First-principles data

Task: estimate the r2SCAN meta-GGA result for Zr3Te8O22 (P-1, triclinic).
Answer: shear elastic modulus 22 GPa and tensile modulus 52 GPa

Task: estimate the r2SCAN meta-GGA result for Nb4CoGa (332) (P4/mcc, tetragonal) (spin polarization neglected).
Answer: work function Φ 4.26 eV

Q: What does r2SCAN meta-GGA give for mullite-type Bi2Ga4O9 (010)?
A: The surface energy σ is 0.79 J/m2.

Task: estimate the r2SCAN meta-GGA result for NiPt (111) (Fd-3m, cubic).
Answer: adsorption energy of the undissociated H2O molecule with the r²SCAN meta-GGA -0.56 eV

Q: What does DFT (PBEsol) give for LaNi2Ir3 (21-30) (P6/mmm, hexagonal) (spin polarization neglected)?
A: The surface energy σ is 2.40 J/m2.

Q: What does r2SCAN+rVV10 give for Ba4TiBi4 (P4_2/nmc, tetragonal)?
A: The incompressibility is 31 GPa.

Task: estimate the r2SCAN meta-GGA result for Cu4NiGa3Te8 (P-4, tetragonal).
Answer: formation energy from the elements -0.28 eV per atom

Q: What does r2SCAN+rVV10 give for Cu2InBS4 (I-4, tetragonal)?
A: The incompressibility is 96 GPa.

Task: estimate the r2SCAN+rVV10 result for ordered Ba0.5Sr0.5TaO2N (Cmc2_1, orthorhombic).
Answer: density ρ 8.07 g/cm3, signed distance to the hull of all other phases (positive above) 74 meV atom⁻¹ and energy of cohesion 6.85 eV per atom

Q: What does r2SCAN meta-GGA give for CdSc8In22TcS48 (0001) (R3, rhombohedral)?
A: The surface energy σ is 0.27 J/m2.

Task: estimate the r2SCAN meta-GGA result for ScAl31N32 (P-43m, cubic).
Answer: incompressibility 207 GPa

Task: estimate the r2SCAN meta-GGA result for V_{N}^{0} in Mn6Ti2N7 (P4/mmm, tetragonal).
Answer: change in total supercell magnetisation on introducing a vacancy -0.69 Bohr magnetons

Task: estimate the r2SCAN meta-GGA result for Cu7Si6O18 (R3, rhombohedral).
Answer: calculated bandgap energy 0.00 eV

Q: What does r2SCAN meta-GGA give for ordered Mg0.5Zn0.5Pt (213) (I4/mmm, tetragonal)?
A: The work function Φ is 4.31 eV.

Q: What does GW (G₀W₀@r2SCAN) give for Hg3As4O12I2 (P-1, triclinic) (start: r²SCAN)?
A: The calculated bandgap energy is 3.04 eV.

Task: estimate the r2SCAN meta-GGA result for Ag3TaTe4 (I-42m, tetragonal).
Answer: cell volume per atom 32.2 Å^3/atom

Task: estimate the r2SCAN+rVV10 result for Ba2Mg2Sb2Te (01-15) (R-3m, rhombohedral).
Answer: E_vac − E_VBM 4.00 eV

Q: What does r2SCAN meta-GGA give for CuZn2AlS4 (I-42m, tetragonal)?
A: The formation energy from the elements is -0.98 eV per atom.

Task: estimate the DFT (PBEsol) result for Cu25As2Se10 (P1).
Answer: density ρ 7.22 g/cm3, signed distance to the hull of all other phases (positive above) 45 meV atom⁻¹ and DOS(EF) 0.21 per eV per atom

Q: What does r2SCAN meta-GGA give for CaTi4Sn3O12 (P4mm, tetragonal)?
A: The calculated bandgap energy is 1.34 eV.

Task: estimate the DFT (PBEsol) result for YZrCo2 (Amm2, orthorhombic).
Answer: magnetization M 0.00 μ_B/atom

Q: What does r2SCAN+rVV10 give for Mg5Al2Te8 (I-4m2, tetragonal)?
A: The magnetization M is 0.00 μ_B/atom.

Task: estimate the HSE06 hybrid DFT result for ordered Rb0.4Na0.6LuO2 (R-3m, rhombohedral).
Answer: calculated smallest direct gap 5.25 eV and bandgap calculated with spin–orbit coupling (SOC) 5.21 eV

Q: What does r2SCAN meta-GGA give for Ni3Ga2Al (P-3m1, trigonal)?
A: The cell volume per atom is 11.8 Å^3/atom.

Q: What does r2SCAN+rVV10 give for TlSi6 (R-3m, rhombohedral) (spin polarization neglected)?
A: The formation energy from the elements is 0.07 eV per atom.

Task: estimate the DFT (PBEsol) result for Ca2La3Ge3 (P6_3/mcm, hexagonal) (remark: the magnetic order is undecided).
Answer: magnetization M 0.08 μ_B/atom

Q: What does r2SCAN+rVV10 give for a neutral Cd vacancy in Cd2Al4S7 (Cmm2)?
A: The change in total supercell magnetisation on introducing a vacancy is 0.00 Bohr magnetons.

Task: estimate the r2SCAN meta-GGA result for CuTiVO6 (P2_1, monoclinic).
Answer: density ρ 4.76 g/cm3 and energy of cohesion 5.53 eV per atom

Q: What does DFT (PBEsol) give for Ac3Cu4Si4 (Immm)?
A: The formation energy from the elements is -0.52 eV per atom.

Task: estimate the r2SCAN meta-GGA result for V_{O}^{0} in Ca2MgMoO6 (P2_1/c, monoclinic) (in the oxygen-rich limit).
Answer: formation energy 5.14 eV

Task: estimate the r2SCAN meta-GGA result for Pd5GeTe2 (I4/mmm, tetragonal).
Answer: magnetization M 0.00 μ_B/atom

Task: estimate the r2SCAN meta-GGA result for CaTe2O5 (P2_1/c, monoclinic).
Answer: magnetization M 0.00 μ_B/atom